Calculated properties

Calculations on the reaction [C4H10O3P]H* + HfCl4 → [C4H10O3P]HfCl3* + HCl at a full inhibitor layer of butylphosphonic acid (bound by BuPO3H2 + OH* → PC4H10O3* + H2O; 4.5 per nm²), less one molecule per cell, on hydroxylated monoclinic ZrO2(-111), with 4.5 bridging OH per nm² (1.33 nm² cell) with rev-vdW-DF2//r2SCAN+rVV10 (remark: not checked against measurements; an unconfirmed saddle; the reference layer relaxed to a lower form) yield an apparent activation energy relative to the separated reactants of 0.17 eV and a transition-state energy relative to the adsorbed state of 0.60 eV.

Calculations on the gas-phase reaction Si(OCH3)3(CH2CH2CH3) + cyclo[NHSiH2NHSiH2] → Si(OCH3)2(CH2CH2CH3)(cyclo[NSiH2NHSiH2]) + CH3OH (second reactant: a molecular model of a silazane ring of two Si; surface modeled: silicon nitride) with PBE0-D3(BJ)//ωB97X-D3(BJ) (remark: not checked against measurements; a structure keeps a stray imaginary mode) yield an enthalpy of activation at 298 K (singlet pathway, from separated reactants) of 104.6 kJ mol⁻¹.

With r2SCAN+rVV10, we obtain for wurtzite Al0.67Sc0.33N with Be on 6.25% of the cation sites and compensating vacancies on 2.08% of the N sites (stress-free, one quasi-random Al29Sc16Be3N47 cell) (remark: not checked against measurements) a lattice parameter a of 3.253 Å and a c-axis lattice constant of 4.981 Å.

With PBEsol ΔSCF on r2SCAN+rVV10 geometries, we obtain for a Si atom (in C4H12NSi; bonded to N and 2 C, and to N of the surface) of the adsorbed product of the step N-H* + SiMe2(NMe2)2 → N-SiMe2(NMe2)* + HNMe2 on β-Si$_{3}$N$_{4}$(0001) surface with 6.0 NH$_{2}$ and 6.0 NH groups per nm² (coverage 0.67 × 10¹⁴ cm⁻²) (remark: its lab check passed, but had no case like this; the product may have lower forms) a Si 2p3/2 BE (vs. E$_{vac}$ of the adsorbate-free surface, one-point calibration to experiment) of 104.79 eV and a XPS chemical shift of Si 2p3/2 from the substrate component of 0.24 eV.

Calculations on the gas-phase dissociation SnMe3(SiMe3)⁻ → SnMe2(SiMe3)⁻ + CH3 with ωB97M-V//ωB97X-D3(BJ) (remark: not checked against measurements; the ion is at best metastable) yield a ΔE of dissociation at 0 K of 0.64 eV.

With transition-state theory on optB88-vdW//r2SCAN+rVV10, we obtain for bis(ethylcyclopentadienyl)ruthenium adsorbed on OH-covered Cu$_{2}$O(100) (5.6 bridging OH per nm²), a model for native Cu oxide (1.43 nm² supercell) (remark: not checked against measurements) an Arrhenius activation energy E$_{a}$,des for desorption of the intact molecule, T = 250 °C of 1.06 eV, a log10 k$_{des}$ (k$_{des}$ in s⁻¹) for desorption of the intact molecule at 150 °C of 5.0, a log10 k$_{des}$ (k$_{des}$ in s⁻¹) for desorption of the intact molecule at 250 °C of 7.4, a log10 k$_{des}$ (k$_{des}$ in s⁻¹) for desorption of the intact molecule at 350 °C of 9.1 and a log10 k$_{des}$ (k$_{des}$ in s⁻¹) for desorption of the intact molecule at 450 °C of 10.2.

Calculations on Et2S adsorbed on bare Cu(111) (coverage 1.14 per nm², intact) with r2SCAN+rVV10 yield a net QTAIM charge of the adsorbate of 0.04 e and an adsorption-induced work function change of -1.58 eV.

Calculations on an O atom (bonded to 2 In, 1 Ga and 1 Zn; to 1 In, 1 Ga and 1 Zn without the defect; 3.90 Å from the defect) at interstitial H (charge +1; as a hydroxyl; nearest metals Zn at 2.5 Å, In at 2.6 Å, In at 2.7 Å, In at 2.9 Å and In at 3.2 Å) in amorphous multicomponent oxide with In, Ga and Zn cations in a mole ratio of 2:1:1 with LAK on r2SCAN geometries (remark: such values missed their lab check; a learned potential made the glass) yield a ¹⁷O QCC (C_Q) of -2.01 MHz.

Calculations on one CO molecule in OSG (SiCOH) with one methyl group per Si atom (modeled as Si$_{22}$C$_{22}$O$_{33}$H$_{66}$) (lowest-energy solute site in one amorphous cell, centred 2.7 Å from the nearest atom of the solute-free host, minimum solute–host separation r(O–H) = 2.52 Å) with PBE0-D3(BJ) on r2SCAN+rVV10 geometries (remark: not checked against measurements; the glass is a bond-switching model) yield a solution energy (relative to the free gas, negative if bound) of -0.25 eV.

Calculations on the P$_{N}$–H$_{i}$ center in hexagonal GaN (charge 0, spin 1/2, about Cs symmetry, nucleus: Ga with 4 N at 1.91 to 1.96 Å, 4.21 Å from the atom with the most spin, mean of 2 alike) with DD-PBE0 on HSE06 geometries (remark: this charge is never the stable one) yield a ⁶⁹Ga quadrupole coupling constant of 6.43 MHz and a spin-up minus spin-down electron count in the atom's Voronoi cell of 0.005 electrons.

Calculations on C2H5 adsorbed on Ru(10-11) with rev-vdW-DF2 yield a net atoms-in-molecules (AIM) charge of the adsorbate of -0.27 e, a ΔWF on adsorption, 0.93 nm² per adsorbate of -0.54 eV and an upper end of the adsorbate's harmonic vibrational spectrum of 3020 cm⁻¹.

Calculations on the cleavage of cyclo[CH(SiH$_{3}$)CHCHCHCH]* to C5H5* and SiH$_{3}$* over Si-terminated RhSi(011) (MnP-type cell with b < a < c) with rev-vdW-DF2 (remark: this method missed its lab check; a pose with a barely broken bond is lower; it probably has a faster way to split; only an estimate, as no saddle converged) yield an intrinsic activation energy of the surface step, from the adsorbed reactant of 0.37 eV.

With r2SCAN ΔSCF on r2SCAN+rVV10 geometries, we obtain for a C atom (bonded to H and 2 O) of intact adsorbed HCOOH on pristine Ir(111) (coverage 0.98 × 10¹⁴ cm⁻²) (remark: not checked against measurements) an E$_{B}$(C 1s) + φ(adsorbate-free surface) − E$_{B}$(C 1s of gaseous HCOOH, site bonded to H and 2 O) of -2.63 eV, an initial-state part of the C 1s shift (relative to C bonded to H and 2 O in gaseous HCOOH, after adding the adsorbate-free surface's work function) of 1.67 eV and a final-state (screening) part of the C 1s shift (relative to C bonded to H and 2 O in gaseous HCOOH, after adding the adsorbate-free surface's work function) of -4.30 eV.

Calculations on SiMe2Cl2 adsorbed on TiN(111), with a full layer of NH in the places of the next N (coverage 1.08 per nm², intact) with vdW-DF2 (remark: not checked against measurements; an idealized termination) yield an adsorption energy, negative when adsorption is favourable of -0.43 eV.

Calculations on an ordered alloy with C substituting for 1 of 8 In atoms in InP (F$\bar{4}$3m) (In$_{7}$CP$_{8}$ (F$\bar{4}$3m), uncharged cell, pure shear stress on (111) along [11$\bar{2}$], other stresses zero) with GGA-PBEsol yield a τ$_{true}$(γ = 17.5%) of 1.88 GPa, a τ$_{true}$(γ = 17.9%) of 1.87 GPa, a τ$_{true}$(γ = 18.4%) of 1.77 GPa, a τ$_{true}$(γ = 19.2%) of 1.16 GPa and a τ$_{true}$(γ = 21%) of 1.03 GPa.

Calculations on the gas-phase dissociative electron attachment e⁻ + SbO2(OH) → SbO2⁻ + OH with ωB97M-V//ωB97X-D3(BJ) (remark: not checked against measurements) yield a thermodynamic threshold energy at 0 K of -0.76 eV.